First-principles data

mBEEF run on Hg3Ga3SbAs2Te3 (Cm) (remark: doubtful: it includes the strain energy of another functional's geometry) finished: energy of mixing from HgGaSbTe and HgGaAsTe in the R3m structure = 0.294 meV/atom